Calculated properties

DD-PBE0 on HSE06 geometries gives Ag on In's site in bixbyite In2O3 (Ia-3) (charge -1, spin 1/2, on the In site with 6 O at a mean 2.19 Å, about C2 symmetry, nucleus: In with 6 O at 2.15 to 2.19 Å, 3.75 Å from the atom with the most spin, mean of 2 alike) a ¹¹⁵In nuclear quadrupole coupling constant of 164 MHz and an integrated spin magnetization in the atom's Voronoi volume of 0.001 electrons.
DFT-HSE06 predicts that a Va$_\text{Ga}$-W$_\text{In}$ pair in IGZO (InGaZnO$_4$) (P2/m) (Ga and Zn ordered in rows, charge -1, spin 1/2, on the In site with 6 O at a mean 2.19 Å, about C1 symmetry, nucleus: In with 6 O at 2.13 to 2.31 Å, 3.34 Å from the atom with the most spin) (remark: sensitive to the k-mesh) has a ¹¹⁵In nuclear quadrupole coupling constant of 249 MHz, an electric field gradient asymmetry parameter of 0.51, an integrated spin magnetization in the atom's Voronoi volume of 0.015 electrons, an integrated s spin density inside the atomic PAW sphere of 0.012 electrons, a spin-up minus spin-down p occupation in the atom's PAW sphere of 0.005 electrons and a d-projected spin magnetization within the atom's PAW sphere of 0.001 electrons.